Computed values

crystal & case & method & shortest hydrogen bond donated by the adsorbate's F-H group, H···O distance [Å] & largest change in F-H bond length on adsorption [Å] \\
\hline
HF adsorbed on α-cristobalite SiO2(101) with 4.9 F per nm² & coverage 0.61 per nm², intact & r2SCAN+rVV10 & 1.97 & 0.009 \\